compound; symmetry; system; theory; remark; result
fluorinated monoclinic HfO2(001) with 7.6 × 10¹⁴ bridging F atoms/cm²; -; "C atom (bonded to H, 2 C and Ru; one of 7 alike) of intact adsorbed Ru(EtCp)2, adsorbed at a surface density of 0.95 × 10¹⁴ per cm²"; HSE06 ΔSCF on r2SCAN+rVV10 geometries; "not checked against measurements; one of several forms of this termination; the surface is metastable, as it has a lower form"; core-level C 1s binding-energy shift (relative to C bonded to H, 2 C and Ru in gaseous Ru(EtCp)2, a mean over 7 such atoms) 0.13 eV
outward diffusion of B at the Ru(10-11) surface; -; 1.5 B atoms/nm², from its most stable site 2.15 to 4.3 Å deep to that up to 2.15 Å deep; rev-vdW-DF2; not checked against measurements; "ZPE-uncorrected overall barrier 1.64 eV; barrier zero-point correction ΔZPE -0.03 eV; kinetic prefactor (300 °C) 8.7e+12 s⁻¹"
fully passivated Ge(100)-2×1 with one SH on each dimer atom along one side of the row and one H on each along the other; -; "band of the S-H stretch of weakly hydrogen-bonded SH bonded to Ge (the higher in wavenumber of 2 such; one mode per cell) at the reacting site after the step S-H* + Hf(NMe2)4 → S-Hf(NMe2)3* + HNMe2, cell area 1.3 nm²"; r2SCAN+rVV10; the product may have lower forms; "mean bond length ⟨r⟩ of the stretching bonds 1.348 Å; Cartesian force constant of the bonded pair projected onto the bond axis 24.3 eV/Å²; hydrogen-bonding distance r(H···S) 2.78 Å"
AlN (wurtzite), Zn content 8.33% and Zr content 8.33% of cation sites; -; (0001) film with ε_xx = ε_yy = 0% in the film plane, one Al40Zn4Zr4N48 SQS supercell, all dipoles reversed together via the layered hexagonal structure; HSE06 on r2SCAN+rVV10 geometries; -; computed VBM–CBM gap (at the transition state) 2.9 eV
clean Cu(111) surface; -; one impact of a neutral 25 eV Cl atom, 0° incidence along the surface normal, b = 0.71 Å and b = 1.90 Å for two top-layer Cu atoms, T_s = 0 K; r2SCAN molecular dynamics; "an atom too slow to escape was removed all the same; one trajectory, not a mean"; "total kinetic energy of the atoms remaining at the end of the 530 fs trajectory 4.41 eV; final ΔE_pot (t = 530 fs) 5.50 eV; accumulated damping loss E_damp to the surrounding solid at the last time step (t = 530 fs) 12.33 eV"
non-crystalline In–Ga–Zn oxide with [In]:[Ga]:[Zn] = 1:4:1; -; "Zn atom (with a share of the trapped electrons; neighbours O at 1.98, 2.00 and 2.12 Å; nearest metal Ga at 2.47 Å; 1.71 Å from the defect) at an O vacancy (charge 0; the missing O was bonded to 1 In, 2 Ga and 1 Zn; nearest metals Ga at 1.5 Å, Zn at 1.7 Å, Ga at 2.3 Å, In at 2.3 Å and Ga at 3.5 Å)"; HSE06 on r2SCAN geometries; "such values missed their lab check; a learned potential made the glass"; "zinc-67 quadrupolar coupling C_Q 14.9 MHz; η_Q 0.87"
α-quartz silicon dioxide; P3221, No. 154; (N_O + F_i) complex, spin-polarized, total moment 0 μB at charge state 0 and 1 μB at charge state -1; HISS; -; "offset ΔQ of the potential energy curve minima for charge states 0 and -1 13.49 amu^½ Å; maximum displacement of any atom between the q = 0 and q = -1 geometries 2.73 Å"
gaseous Si(SiH3)F3; -; name: trifluoro(silyl)silane; G0W0@ωB97X-D3(BJ)//ωB97X-D3(BJ); -; "vertical ionization energy from occupied level 7 (counted from the HOMO, degenerate levels as one) 18.2 eV; vertical ionization energy from occupied level 8 (counted from the HOMO, degenerate levels as one) 19.1 eV"
α-aluminium oxide; R-3c, No. 167; Pt_Al center, spin-polarized, total moment 1 μB at charge state +2 and 0 μB at charge state +1; r²SCAN; "one charge would lose its carrier to a band; this method missed its lab check"; "(+2/+1) defect level above the top of the valence band -0.26 eV; (+2/+1) defect level below the bottom of the conduction band 7.42 eV"
reaction Co(acac)2(g) + 2 SiH2Cl2(g) → CoSi2(s) + 2 CH3CCH(g) + 2 HCHO(g) + 2 CO(g) + H2(g) + 4 HCl(g); -; acac: acetylacetonate; r2SCAN+rVV10//rev-vdW-DF2; this method missed its lab check, putting depositions too far uphill; "reaction energy (electronic) 11.31 eV; thermodynamic driving force as ΔG of reaction at 200 °C, each gas at 1 bar 4.82 eV; thermodynamic driving force as ΔG of reaction at 300 °C, each gas at 1 bar 3.63 eV; thermodynamic driving force as ΔG of reaction at 400 °C, each gas at 1 bar 2.45 eV"
clean W(100) surface; -; one impact of a neutral 8 eV He atom, 0° incidence along the surface normal, b = 1.29 Å and b = 1.64 Å for two top-layer W atoms, T_s = 0 K; r2SCAN molecular dynamics; one trajectory, not a mean; "maximum depth d_max of He below the topmost host atom (negative above it) -0.18 Å; projectile–W d_min over the whole run 1.46 Å; highest recoil energy among the slab's tungsten atoms 0.23 eV"
aqueous-phase [Pt(C2H3O2)(OH)(H2O)2]; -; "square planar, singlet, ligand bound by 1 carboxyl O; ligand, in any protonation state: acetate"; ωB97M-V/SMD//B3LYP-D4 with no outer waters; -; "Pt partial atomic charge (IAO) 0.88 e; intrinsic atomic orbital charge on the acetate ligand -0.60 e; mean IAO partial charge on the H₂O ligands 0.17 e; IAO partial charge of the OH ligand -0.62 e; intrinsic atomic orbital (IAO) charge of the most positive hydrogen 0.451 e"
amorphous oxide of In and Zn in the atomic ratio 1:2; -; "O atom (neighbours Zn at 1.86 Å (which has 4 O), Zn at 1.98 Å (3 O), In at 2.07 Å (5 O); 2.67 Å from the defect) at interstitial H (charge -1; as H on metal; nearest metals Zn at 1.6 Å, In at 2.2 Å, Zn at 2.4 Å, Zn at 3.1 Å and In at 3.3 Å)"; LAK ΔSCF on r2SCAN geometries; "not checked against measurements; a learned potential made the glass; usually not the lowest form at this charge; without the cell's charged background, about 0.2 eV higher per unit of positive charge"; O 1s core-level binding energy shift relative to the O average in the defect-free film -0.54 eV
gaseous PtOCl2; -; name: dichlorooxoplatinum; G0W0@ωB97X-D3(BJ)//ωB97X-D3(BJ); "not checked against measurements; a ground state's spin is unsure"; "vertical ionization energy from occupied level 25 (counted from the HOMO, degenerate levels as one) 25.5 eV; vertical ionization energy from occupied level 26 (counted from the HOMO, degenerate levels as one) 29.8 eV; vertical ionization energy from occupied level 27 (counted from the HOMO, degenerate levels as one) 32.1 eV"
ordered Ga0.125Al0.875N; Cm, No. 8; Ir_Al center, ordered compound, not a random alloy, Wyckoff site 4b, 4 × N at d_avg = 1.89 Å; r2SCAN with HSE06 band edges; such peaks were too low in GaN; PL peak position for radiative electron capture by the +1 charge state 2.27 eV
platinum; Fm-3m, No. 225; vacancy-trapped bromine, equilibrium vacancies, 1 bar HBr + 1 bar H2, compound formation excluded; RPBE on rescaled r2SCAN geometries; "not checked against measurements; run without spin, though r2SCAN would give the crystal moments"; "log₁₀ solubility of Br (Br/host atomic ratio) at 100 °C -50.2; log₁₀ solubility of Br (Br/host atomic ratio) at 400 °C -29.5; log₁₀ solubility of Br (Br/host atomic ratio) at 800 °C -19.8"
short-circuited capacitor of tetragonal P4mm PbZr0.5Ti0.5O3(001) with Rh-terminated RhAl(001) electrodes; -; 16 cation planes thick, ending in (Zr,Ti)O2 below and PbO above, ordered alloy, CsCl-type RhAl strained to fit the film, abrupt single-domain model, at the top electrode; LDA on r2SCAN+rVV10 geometries; "the same calculation in r2SCAN+rVV10 missed its lab check; the electrode is strained by up to 5.2%; a band edge is near the Fermi level in r2SCAN+rVV10, so carriers may spill into the film; includes any change in the interface's bonding"; n-type Schottky barrier for P away from the electrode relative to P toward it 0.55 eV
solid La(C12H24N3)3 (C12H24N3 has SMILES CC(C)N=C([N-]C(C)C)N1CCCCC1); -; hypothetical molecular crystal, P-1, primitive cell containing 2 f.u., structure prototype: the Ce analog; rev-vdW-DF2; "this method missed its lab check on differences between like compounds; this functional's sublimation energies depend on the pseudopotentials"; "static-lattice sublimation energy 187.7 kJ/mol; sublimation enthalpy at 298 K from the static energy with a −2RT correction 182.7 kJ/mol; static sublimation energy without molecular relaxation 195.1 kJ/mol; intramolecular energy change on going from the crystal conformation to the relaxed gas-phase conformation -7.4 kJ/mol"
zinc-blende gallium(III) phosphide; -; (Zn_Ga + Zn_Ga) complex, charge -1, spin 1/2, about C2v symmetry, nucleus: Ga with 4 P at 2.34 to 2.37 Å, 4.5 Å from the atom with the most spin, mean of 4 alike; r2SCAN on HSE06 geometries; "probably depends on the cell's size; the isotropic part lacks core polarization; in a test radical the isotropic part was over 25% off the all-electron value"; "⁶⁹Ga isotropic hyperfine coupling -16.3 MHz; axial hyperfine coupling constant b of ⁶⁹Ga (with A∥ = a + 2b) -0.62 MHz"
antiparallel bilayer CdI2 sliding from AbC AcB to AbC BaC stacking; -; bottom-up stacking notation, uppercase anions; optB86b-vdW; "the same calculation in r2SCAN+rVV10 missed its lab check; sensitive to the choice of valence shells"; FK-model width of a shear domain boundary 2.78 nm
wurtzite GaN; P63mc; Mn on Ga's site next to interstitial Li, in its lowest form at each charge; r²SCAN; not checked against measurements; "minimum eigenvalue of the elastic dipole tensor P(q = +1), electron chemical potential at the VBM (positive for a defect that expands the host) 4.5 eV; intermediate principal double-force moment of the defect (elastic dipole, positive = expansive), charge +1, Fermi level at the top of the valence band 7.1 eV; largest eigenvalue of the defect force-dipole tensor at charge +1, with the Fermi level at the valence band edge (positive when the defect expands the lattice) 11.9 eV"
clean Ir(111) surface; -; "band of the bend of IrH bonded to 9 Ir and Si (mixed with the rock of SiH2 bonded to three Ir; symmetric Ir-Si stretch of SiH2 bonded to three Ir; 2 modes per cell) at the reacting site before the step SiH3* → SiH2* + H* (earlier: SiH4 dissociates at its bond to H), cell area 1.0 nm²"; rev-vdW-DF2; "not checked against measurements; one H had left the Si atom beforehand, which the equation doesn't show"; infrared intensity per cell for polarization perpendicular to the surface 1.9 km/mol
hafnium diboride; P6/mmm, No. 191; Be_B center; r²SCAN; -; "Be Bader charge 1.28 e; Be site moment, m(Be) 0 μB; V_rel 3.4 Å3; minimum Be-B distance 1.87 Å"
wurtzite AlN; P63mc; Mg on Al's site next to O on N's site, charge +1, spin 1/2, about Cs symmetry, nucleus: N with 3 Al at 1.91 Å and 1 Mg at 2.21 Å, with the most spin; PBEsol on HSE06 geometries; -; "¹⁴N isotropic hyperfine coupling constant 7.16 MHz; ¹⁴N anisotropic hyperfine constant b (A∥ = a + 2b) 15.8 MHz; ¹⁴N nuclear quadrupole coupling constant 2.55 MHz; Voronoi spin population of the atom 0.342 electrons"
amorphous oxide of Ga and Zn in the atomic ratio 1:2; -; "O atom (neighbours Ga at 1.87 Å (which has 4 O), Zn at 1.97 Å (4 O), Zn at 2.03 Å (4 O), Zn at 2.43 Å (5 O); 2.29 Å from the defect) at an O vacancy (charge +2; the missing O was bonded to 1 Ga and 2 Zn; nearest metals Zn at 2.0 Å, Ga at 2.0 Å, Zn at 2.2 Å, Ga at 3.2 Å and Zn at 3.2 Å)"; r2SCAN with half a core hole; "such values missed their lab check; a learned potential made the glass; includes a lasting rearrangement of the glass"; "shift in the O K-edge absorption threshold with respect to the same atom without the defect 0.11 eV; O K-edge NEXAFS centroid shift referenced to the same atom without the defect -0.73 eV"
amorphous In-Ga-Zn oxide (In:Ga:Zn = 2:1:3); -; "O atom (bonded to 2 In and 1 Ga; 2.83 Å from the defect) at an O vacancy holding one H (charge -1; as H on metal; the missing O was bonded to 2 In and 2 Zn; nearest metals In at 1.4 Å, In at 2.3 Å, Zn at 2.4 Å, Zn at 3.1 Å and Zn at 3.1 Å)"; LAK on r2SCAN geometries; "such values missed their lab check; a learned potential made the glass; it may ionize in a larger cell; metals trap two of the electrons, and in HSE06 such forms are almost never as stable as charge +1"; NQCC C_Q for ¹⁷O 4.07 MHz
pristine (10-10) facet of β-phase Si3N4; -; Ru atom (bonded to 10 C, and to Si of the surface) of intact adsorbed RuCp2, adsorbed at a surface density of 0.76 × 10¹⁴ per cm²; PBEsol ΔSCF on r2SCAN+rVV10 geometries; "not checked against measurements; less sure, as electrons probably drifted into a level that the hole pulls down; less sure for a transition metal in a compound"; core-level Ru 3d5/2 binding-energy shift (relative to Ru bonded to 10 C in gaseous RuCp2) 2.04 eV
fluorinated (-111) surface of monoclinic ZrO2 with 18.0 F atoms per nm²; -; "reaction Zr(OH)2* + F* + H2O(g) → Zr(OH)3* + HF(g) at a top Zr atom (originally bonded to 6 F; already out on the surface, 6.4 Å from its lattice site), reconstructed surface, 1.33 nm² cell"; ωB97M-V//r2SCAN+rVV10; "not checked against measurements; a state may be metastable; includes a rearrangement of the surface; the surface has many rebuilt forms, and lower ones may exist; the surface is metastable, as it has a lower form"; reaction energy of ligand uptake 0.27 eV
rhombohedral LaAlO3; R-3c; Fe on Al's site, in its lowest form at each charge; DD-r2SCAN; "rough, as the host's stress is far from linear; the supercell may bias an open shell's anisotropy; not checked against measurements"; "strain derivative of the formation energy in charge state 0 under tensile biaxial strain in the (001) plane -150 meV/%; dE_f/dε (uniaxial stress ∥ [100], tensile ε > 0, q = 0) -35 meV/%"
MgF2 (110); -; reaction Mg* + 2 F* + en(g) → Mg vacancy + MgF2(en)(g) (en = ethylenediamine) at a top Mg atom (originally bonded to 5 F), 1.58 nm² surface cell; HSE06-D3(BJ)//r2SCAN+rVV10; not checked against measurements; overall reaction energy, normalised to the number of atoms removed 3.87 eV
M-phase (P21/c) HfO2 (-111) film with 6 layers of metal ions and vacuum on both sides; -; with 2 H2O taken up on each face, doped with 1 La for Hf and 1 interstitial H per 44 Å² cell, dopants in the outermost cation layer; PBEsol on r2SCAN+rVV10 geometries; the same calculation in r2SCAN+rVV10 missed its lab check; seg. energy w.r.t. mid-film (negative means favorable) -1.544 eV per La
CH2CCH* → CH2CC* + H* on η2-CuAl(001) (Al/Cu-terminated, axis convention b < c < a); -; -; harmonic transition-state theory on RPBE//rev-vdW-DF2; -; "base-10 logarithm of the forward reaction rate constant in s⁻¹ at 200 °C 0.7; base-10 logarithm of the forward reaction rate constant in s⁻¹ at 300 °C 2.9; base-10 logarithm of the forward reaction rate constant in s⁻¹ at 400 °C 4.5; log10(k_rev/s⁻¹) at 300 °C, per site at unit coverages 7.4"